First-principles data

| Formula | Symmetry | Method | B0 [GPa] |
|---|---|---|---|
| tetragonal intermetallic ZrAl₂Ga | P4/mmm, No. 123 | PBEsol | 106 |
| monoclinic AgGaO₈Se₂ | C2/m, No. 12 | MACE-MPA-0 (machine-learned potential) | 41 |
| monoclinic AuAgSb₄ (gold silver antimonide) | P2/m, No. 10 | PET-OMAD-S (machine-learned potential) | 72 |
| tetragonal intermetallic ScPtNiZn | I4̄m2, No. 119 | MACE-MPA-0 (machine-learned potential) | 145 |
| cubic SrZrF₆ (strontium zirconium fluoride) | Fm3̄m, No. 225 | LDA | 60 |
| tetragonal intermetallic V₄CrNi | P4/mmm, No. 123 | PET-OMat-S (machine-learned potential) | 187 |
| orthorhombic W₃NbC₄ (tungsten niobium carbide) | Cmm2, No. 35 | PBEsol | 375 |
| trigonal I₂SSr₂ | P3̄m1, No. 164 | rVV10 | 22 |
| tetragonal Ca₂SrTi₂O₇ (calcium strontium titanium oxide) | I4/mmm, No. 139 | PBEsol | 162 |
| tetragonal FGdSe | P4/nmm, No. 129 | r2SCAN | 98 |
| LaScPtSi2 | I-4m2 | PET-MAD-S 1.6 (machine-learned potential) | 95 |
| LiCrSe2 | R3m | HSE06 | 53 |
| SrNb2S6 | C2/m | PBEsol | 39 |
| orthorhombic HgMg₃S₂Se₂ | Pmm2, No. 25 | PBEsol | 53 |
| rhombohedral Y₂GaC (yttrium gallium carbide) | R3̄m, No. 166 | PBEsol | 70 |
| tetragonal intermetallic Mg₅Pd | P4/mmm, No. 123 | HSE06 | 44 |